crystal, system, functional, remark, result
"Si₂Ge≡Si• defect at the SiO2/Si0.5Ge0.5(001) interface, Si0.5Ge0.5 pseudomorphic to Si", "0.8 Å into the Si0.5Ge0.5 from interface 2, total charge 0, reaction: Si• + HCl → Si-Cl + H", HISS, "one path at one site in one model; the released atom ends up bonded, not free; not checked against measurements", "initial-state energy on the reaction path, measured from the bare neutral dangling bond and isolated HCl 1.32 eV; FS energy referenced to the separated reactants, neutral dangling bond and gas-phase HCl 0.36 eV"
a Si dangling bond (backed by two Si and one O) near the interface of HfSiO4 on Si(001), "0.6 Å into the Si from interface 2, the lower (001) face of Si against HfSiO4, total charge 0, reaction: Si• + HCl → Si-Cl + H", r²SCAN+rVV10, "one path at one site in one model; the released atom ends up bonded, not free; an end point may not be fully relaxed; not checked against measurements", "initial-state energy on the reaction path, measured from the bare neutral dangling bond and isolated HCl 0.29 eV"
N3≡Ga• dangling bond near the SiO2/GaN polar-face interfaces, "0.7 Å into the GaN from interface 1, the Ga face, (0001), of GaN against SiO2, total charge 0, reaction: Ga• + HCl → Ga-Cl + H", r²SCAN+rVV10, "one path at one site in one model; the released atom ends up bonded, not free; an end point may not be fully relaxed; the path dips below its start; not checked against measurements", "initial-state energy on the reaction path, measured from the bare neutral dangling bond and isolated HCl 0.14 eV"
In dangling bond (back-bonded to two As and one O) near the HfO2/In-terminated InAs(001) interface, "0.3 Å into the InAs from interface 1, the upper cation-terminated (001) face of InAs against HfO2, total charge 0, reaction: In• + HCl → In-Cl + H", HSE, "one path at one site in one model; the released atom ends up bonded, not free; an end point may not be fully relaxed; not checked against measurements", "initial-state energy on the reaction path, measured from the bare neutral dangling bond and isolated HCl 1.06 eV; ETS − E(DB⁰) − E(HCl, gas) 1.15 eV"
a Ge dangling bond (backed by two Ge and one O) near the interface of Al2O3 on Ge(001), "0.9 Å into the Ge from interface 1, the upper (001) face of Ge against Al2O3, total charge 0, reaction: Ge• + HCl → Ge-Cl + H", HISS, "one path at one site in one model; the released atom ends up bonded, not free; not checked against measurements", "initial-state energy on the reaction path, measured from the bare neutral dangling bond and isolated HCl 0.65 eV; ETS − E(DB⁰) − E(HCl, gas) 0.95 eV; FS energy referenced to the separated reactants, neutral dangling bond and gas-phase HCl -0.39 eV"
a Ge dangling bond (backed by two O and one Ge) near the interface of GeO2 on Ge(001) (model 2), "1.1 Å into the amorphous GeO2 from interface 1, total charge 0, reaction: Ge• + HCl → Ge-Cl + H", r²SCAN, "one path at one site in one model; the released atom ends up bonded, not free; may include a change elsewhere in the stack; the start is hardly a minimum; not checked against measurements", "initial-state energy on the reaction path, measured from the bare neutral dangling bond and isolated HCl 0.43 eV"
"a Si dangling bond (backed by one Ge, one O and one Si) near the interface of HfO2/SiO2 on Si0.5Ge0.5(001) strained to Si", "0.7 Å into the Si0.5Ge0.5 from interface 1, the upper (001) face of Si0.5Ge0.5 against SiO2, total charge 0, reaction: Si• + HCl → Si-Cl + H", r²SCAN+rVV10, "one path at one site in one model; the released atom ends up bonded, not free; not checked against measurements", "initial-state energy on the reaction path, measured from the bare neutral dangling bond and isolated HCl 0.27 eV"
near-interface Ge dangling-bond defect backed by one Ge and two Si at SiO2 on relaxed Si0.25Ge0.75(001), "1.4 Å into the Si0.25Ge0.75 from interface 1, total charge 0, reaction: Ge• + HCl → Ge-Cl + H", LC-ωPBE, "one path at one site in one model; the released atom ends up bonded, not free; not checked against measurements", "initial-state energy on the reaction path, measured from the bare neutral dangling bond and isolated HCl 0.75 eV; ETS − E(DB⁰) − E(HCl, gas) 2.04 eV; FS energy referenced to the separated reactants, neutral dangling bond and gas-phase HCl 0.67 eV"